DFT results

compound	symmetry	functional	remark	result
Zr$_4$NiCu	Cmmm	DFT-r2SCAN	-	bulk resistivity times mean free path along the axis where the product is largest 19.0 ×10⁻¹⁶ Ω m²
NaGaH3BP2O10	C2/c	DFT-r2SCAN	-	hull distance 0.0 meV atom⁻¹; atomization energy per atom 5.00 eV per atom; D$_{calc}$ 3.19 g/cm^3
Y$_2$Ir$_4$GaSi$_3$	P$\bar{4}$m2	DFT-r2SCAN	metallic, and in good metals electrons carry most of the heat	Pugh's ductility index (B/G) 3.22; speed of longitudinal sound waves 4.94 km/s; shear wave velocity 2.31 km/s; average speed of sound 2.60 km/s; Debye temperature (Θ$_D$) 303 K; κ$_{min}$ 0.81 W/m-K
CsGeH	P2$_1$/m	DFT-HSE06	-	calculated smallest valence-to-conduction band separation at the same k-point 1.42 eV; calculated energy gap including spin-orbit interaction 0.97 eV
KAcCdSe3	P21/m	r2SCAN+rVV10	-	principal component of the electric field gradient at the potassium site 1.30 ×10²¹ V/m²; quadrupole asymmetry parameter for potassium 0.01; absolute value of eQV_zz/h at the potassium nucleus 1.89 MHz; highest nuclear quadrupole resonance frequency of potassium 0.944 MHz; principal component of the electric field gradient at the cadmium site -4.48 ×10²¹ V/m²; quadrupole asymmetry parameter for cadmium 0.65
La$_3$RhAg	Pnma	DFT-r2SCAN	-	calculated band-gap energy 0.0 eV
CsMnInTe$_3$	C2/c	r2SCAN+rVV10	-	shortest Mn–Te bond length 2.71 angstrom; shortest In–Te bond length 2.79 angstrom; shortest Cs–Te bond length 3.83 angstrom
CrCoRu$_2$	P4/mmm	DFT-r2SCAN	-	mean atoms-in-molecules (AIM) basin volume for Cr 9.7 Å^3; mean atoms-in-molecules (AIM) basin volume for Co 11.1 Å^3; mean atoms-in-molecules (AIM) basin volume for Ru 15.2 Å^3
IrPtCu$_2$	R$\bar{3}$m	DFT-r2SCAN	-	5d orbital population per Ir atom (occupied states) 8.0; centre of gravity of the occupied Ir 5d states with respect to the Fermi energy -3.23 eV; 5d orbital population per Pt atom (occupied states) 9.1; centre of gravity of the occupied Pt 5d states with respect to the Fermi energy -3.62 eV; 3d orbital population per Cu atom (occupied states) 9.7; centre of gravity of the occupied Cu 3d states with respect to the Fermi energy -2.61 eV
Cu$_2$CoCrO$_4$	P$\bar{3}$m1	r2SCAN+U	-	hydrostatic pressure coefficient of the energy gap 10.9 meV/GPa; calculated bandgap volume deformation potential α$_V$ -1.89 eV; calculated logarithmic volume derivative of the minimum direct bandgap -2.07 eV; logarithmic volume derivative of the magnetic moment 0.35; bulk modulus (K) 173 GPa
BaIrGe$_2$	Cmcm	DFT-r2SCAN	-	E$_f$ -0.6 eV per atom
Ba$_4$SrAu$_4$	C2/m	DFT-r2SCAN	-	reflectivity at 450 nm 72 %; reflectivity at 550 nm 72 %; reflectivity at 633 nm 67 %; reflectivity at 650 nm 67 %
Mg3Ir5Si2	P4/mbm	DFT-r2SCAN	-	elastic shear modulus 69.2 GPa; elastic modulus (E) 184 GPa; Poisson ratio (ν) 0.33; D$_{calc}$ 12.1 g/cm^3; bulk modulus (K) 177 GPa; universal anisotropic index 1.8
Bi$_3$O$_2$Se$_3$	I4/mmm	r2SCAN+rVV10	-	principal component of the electric field gradient at the oxygen site -1.39 ×10²¹ V/m²; quadrupole asymmetry parameter for oxygen 0.63; absolute value of eQV_zz/h at the oxygen nucleus 0.858 MHz; highest nuclear quadrupole resonance frequency of oxygen 0.241 MHz
UNb$_2$O$_6$	C2/m	DFT-HSE06	-	maximum absolute site-projected moment within U spheres 1.68 μB
AgAuSe4	P2/c	DFT-r2SCAN	-	m$_h$* (5° from a*) 0.38 m_0; hole band mass in a direction inclined at 5° to [001] 0.42 m_0; hole eff. mass (b direction) 0.69 m_0